{"compound": "low-cristobalite SiO2(101) (single-silanol coverage: 4.9 nm⁻²)", "system": "band of the antisymmetric C-H stretch of CH3 bonded to N (the lower in wavenumber of 2 such; 2 modes per cell) at the reacting site after the step O-H* + SiMe2(NMe2)2 → O-SiMe(NMe2)2* + CH4, 1.6 nm² supercell", "method": "r²SCAN+rVV10", "remark": "the product may have lower forms", "⟨d⟩ of the stretching bonds [Å]": 1.099, "Cartesian interatomic force constant along the bond [eV/Å²]": 28.0}
{"compound": "H/Si(001)-(2×1) (fully covered apart from the reacting sites)", "system": "band of the Si-H stretch of SiH2 bonded to two Si (the higher in wavenumber of 2 such; one mode per cell) at the reacting site before the step Cl* + H* → HCl(g) (with one atom from each of two neighbouring top atoms that aren't dimerised (SiH-Cl and SiH-H); each site atom also has an outer H), 2.4 nm² supercell", "method": "r²SCAN+rVV10", "⟨d⟩ of the stretching bonds [Å]": 1.482, "Cartesian interatomic force constant along the bond [eV/Å²]": 16.8}
{"compound": "NH2/NH-terminated β-Si3N4(0001) (6.0 NH2 nm⁻², 6.0 NH nm⁻²)", "system": "band of the antisymmetric Si-N stretch of NH bonded to two Si (mixed with the bend of NH bonded to two Si; one mode per cell) at the reacting site before the step N-H* + MoF6 → N-MoF5* + HF, 1.5 nm² supercell", "method": "rev-vdW-DF2", "⟨d⟩ of the stretching bonds [Å]": 1.718}